| Crystal | Space group | Functional | Net moment [μB/atom] |
|---|---|---|---|
| monoclinic Li2MgGeO4 | No. 7 | r2SCAN | 0.00 |